DFT results

* interstitial Si near the interface of SiO2 on Si(001) (model 3), 1.0 Å from interface 1 in a-SiO2, bonded to 3 O for q = +2 and to 1 H + 3 Si for q = 0: hybrid DFT (HSE06) (remark: one site in one model; one charge is only metastable; includes a wider rearrangement of the stack; the defect moves or rebonds away from this site; this method missed its lab check) E(+1/0) − EV, with EV of amorphous SiO2 2.23 eV, CTL (+1/0) depth below the a-SiO2 CBM 5.24 eV
* interstitial H near the interface of SiO2 with Al0.25Ga0.75N of either polarity, 3.4 Å into the Al0.25Ga0.75N from interface 1, the metal face, (0001), of Al0.25Ga0.75N against SiO2, bonded to 1 N at charge +1, bonded to 2 Al + 1 Ga at charge -1: hybrid DFT (HSE06) (remark: one site in one model; a metastable level; the H stays a proton, with its electrons on the stack's own atoms; its depth differs with its charge; this method missed its lab check) E(0/-1) − EV, with EV of amorphous SiO2 3.02 eV, CTL (0/-1) depth below the a-SiO2 CBM 4.45 eV
* interstitial O near the interfaces of SiO2 on 4H-SiC(0001) and (000-1), 2.2 Å into the 4H-SiC from interface 2, the C face, (000-1), of 4H-SiC against SiO2, bonded to 3 Si at charge +2, bonded to 1 C + 2 Si at charge -2: hybrid DFT (HSE06) (remark: one site in one model; includes a wider rearrangement of the stack; involves a charge that breaks a bond of the interface's own; the defect moves or rebonds away from this site; its depth differs with its charge; this method missed its lab check) E(+1/0) − EV, with EV of amorphous SiO2 4.05 eV, CTL (+1/0) depth below the a-SiO2 CBM 3.42 eV
* an O vacancy near the interface of amorphous SiO2 on β-Ga2O3(-201), 5.8 Å into the amorphous SiO2 from interface 2, at a site bonded to 2 Si: hybrid DFT (HSE06) (remark: one site in one model; a metastable level; not converged with the cell's size; this method missed its lab check) E(+1/0) − EV, with EV of amorphous SiO2 2.34 eV, CTL (+1/0) depth below the a-SiO2 CBM 5.13 eV